Compound	Case	Functional	Remark	Result
aqueous oxidation of the Si-Si bond of Si(OSiH3)2(SiH3)-SiH3 (a cluster model of silicon under its native oxide) by H2O2	stepwise oxidation mechanism, 3 additional explicit waters, etchant concentration 1 mol/L	ωB97M-V/C-PCM//B3LYP-D4	this method missed its lab check; the change with temperature is unreliable	log10 k (Eyring, per bond, k in s⁻¹, 80 °C, 1 M etchant) -5.7
Si–H oxidation reaction of Si(OH)F₂-H with the HO₂⁻ ion in aqueous solution	stepwise oxidation mechanism, 3 additional explicit waters, etchant concentration 1 mol/L	DLPNO-CCSD(T)/CBS//B3LYP-D4 plus ωB97M-V/SMD solvation	this method missed its lab check; the change with temperature is unreliable	log10 k (Eyring, per bond, k in s⁻¹, 80 °C, 1 M etchant) 1.7
Si-Si bond cleavage by aqueous HF in the SiH₂(OH)-Si(GeH₃)₃ cluster model of SiGe	extra explicit waters: 3, etchant: 1 M, mechanism: associative	r2SCAN-D4/SMD//B3LYP-D4	this method missed its lab check; the change with temperature is unreliable	log10 k (Eyring, per bond, k in s⁻¹, 80 °C, 1 M etchant) 1.7
aqueous cleavage of the Si-O bond of Si(OH)3-OH by HF with H3PO4	reactants plus 3 explicit H2O, preformed etchant complex conc. 1 M, associative mechanism	LC-ωPBE-D3(BJ)/SMD//B3LYP-D4	this method missed its lab check; the change with temperature is unreliable	log10 k (Eyring, per bond, k in s⁻¹, 80 °C, 1 M preassociated etchant) 2.3; log10 k (Eyring, per bond, k in s⁻¹, 160 °C, 1 M preassociated etchant) 2.3
the aqueous cleavage of the Hf-O bond of Hf(OH)3-OAl(OH)2(H2O) (a cluster model of doped or mixed HfO2) by water	3 further explicit waters, in pure water, hydrolysis	ωB97M-V/C-PCM//B3LYP-D4	this method missed its lab check; the change with temperature is unreliable; the metal has fewer neighbors than in many solids, so may react far more easily than its film; the metal may hold too few waters; ωB97M-V's barriers on metals are below measured ones; forms with a further bridge, which can be much lower, were left out	log₁₀(k_TST/s⁻¹) per bond (pure H₂O, 80 °C) 0.1; log₁₀(k_TST/s⁻¹) per bond (pure H₂O, 160 °C) 2.2
H₃O⁺-promoted hydrolysis of the Si–N bond of the Si3N4 model cluster Si(NHSiH₃)(OH)₂-NHSiH₃ in water	extra explicit waters: 3, etchant: 1 M, mechanism: associative	PBE0-D3(BJ)/SMD//B3LYP-D4	this method missed its lab check; the change with temperature is unreliable; ωB97M-V's Si-N barriers are far below those from measured etch rates	log10 k (Eyring, per bond, k in s⁻¹, 80 °C, 1 M etchant) 4.6; log10 k (Eyring, per bond, k in s⁻¹, 160 °C, 1 M etchant) 3.9
aqueous cleavage of the Si-Si bond of SiH2(OH)-SiH2BH3⁻ (a cluster model of boron-doped silicon) by HF	extra explicit waters: 3, etchant: 1 M, mechanism: associative	LC-ωPBE-D3(BJ)/SMD//B3LYP-D4	this method missed its lab check; the change with temperature is unreliable	log10 k (Eyring, per bond, k in s⁻¹, 80 °C, 1 M etchant) -10.3
aqueous-phase hydrolysis of the Si-O linkage by H₃O⁺ in the Si(OH)₃-OSiH₃ cluster representing SiO₂	no further explicit waters, etchant at 1 mol/L, associative path	ωB97M-V/C-PCM//B3LYP-D4	this method missed its lab check; the change with temperature is unreliable; with so few waters the separated reactants lie too high, so the etchant seems too reactive	log10 k (Eyring, per bond, k in s⁻¹, 80 °C, 1 M etchant) 4.3; log10 k (Eyring, per bond, k in s⁻¹, 160 °C, 1 M etchant) 4.9
the aqueous cleavage of the Si-F bond of Si(OH)3-F by HO2⁻ (keeping its O-O bond)	3 further explicit waters, etchant at 1 mol/L, associative path	ωB97M-V/C-PCM//B3LYP-D4	this method missed its lab check; the change with temperature is unreliable	log10 k (Eyring, per bond, k in s⁻¹, 80 °C, 1 M etchant) 8.5
cleavage of the Si–Si bond in the Si cluster model Si(OH)₃-SiH₃ by aqueous HF₂⁻	extra explicit waters: 3, etchant: 1 M, mechanism: associative	DLPNO-CCSD(T)/CBS//B3LYP-D4 plus ωB97M-V/SMD solvation	this method missed its lab check; the change with temperature is unreliable	log10 k (Eyring, per bond, k in s⁻¹, 80 °C, 1 M etchant) 3.0
aqueous-phase reaction of H₃PO₄ with SiH(SiH₃)(OH)-SiH₃ (Si cluster model) that breaks the Si-Si bond	3 more waters included explicitly, 1 mol dm⁻³ etchant, proceeds directly with no adduct	ωB97M-V/C-PCM//B3LYP-D4	this method missed its lab check; the change with temperature is unreliable	log10 k (Eyring, per bond, k in s⁻¹, 80 °C, 1 M etchant) -5.6; log10 k (Eyring, per bond, k in s⁻¹, 160 °C, 1 M etchant) -4.1
the aqueous cleavage of the Si-N bond of Si(NHSiH3)(OH)2-NHSiH3 (a cluster model of silicon nitride) by H3PO4	3 further explicit waters, etchant at 1 mol/L, associative path	LC-ωPBE-D3(BJ)/SMD//B3LYP-D4	this method missed its lab check; the change with temperature is unreliable; ωB97M-V's Si-N barriers are far below those from measured etch rates	log10 k (Eyring, per bond, k in s⁻¹, 80 °C, 1 M etchant) 4.6; log10 k (Eyring, per bond, k in s⁻¹, 160 °C, 1 M etchant) 4.0
the aqueous cleavage of the Si-O bond of Si(OSiH3)3-OH (a cluster model of SiO2) by H2PO4⁻	3 further explicit waters, etchant at 1 mol/L, associative path	LC-ωPBE-D3(BJ)/SMD//B3LYP-D4	this method missed its lab check; the change with temperature is unreliable	log10 k (Eyring, per bond, k in s⁻¹, 80 °C, 1 M etchant) 4.2; log10 k (Eyring, per bond, k in s⁻¹, 160 °C, 1 M etchant) 3.8
the aqueous cleavage of the Ge-Si bond of Ge(OH)3-SiH3 (a cluster model of SiGe) by HF2⁻	3 further explicit waters, etchant at 1 mol/L, associative path	ωB97M-V/C-PCM//B3LYP-D4	this method missed its lab check; the change with temperature is unreliable; ωB97M-V's barriers for Ge and SiGe are far above those from measured etch rates	log10 k (Eyring, per bond, k in s⁻¹, 80 °C, 1 M etchant) -12.1
the aqueous cleavage of the Si-Si bond of SiH(NH2)2-SiH3 (a cluster model of silicon-rich nitride) by OH⁻	3 further explicit waters, etchant at 1 mol/L, associative path	LC-ωPBE-D3(BJ)/SMD//B3LYP-D4	this method missed its lab check; the change with temperature is unreliable	log10 k (Eyring, per bond, k in s⁻¹, 80 °C, 1 M etchant) 4.0
aqueous oxidation of the Si-Si bond of SiH2-SiH2 in the ring SiH2(SiH2)3 (a cluster model of amorphous silicon) by peracetic acid	stepwise oxidation mechanism, 3 additional explicit waters, etchant concentration 1 mol/L	ωB97M-V/C-PCM//B3LYP-D4	this method missed its lab check; the change with temperature is unreliable	log10 k (Eyring, per bond, k in s⁻¹, 80 °C, 1 M etchant) -4.2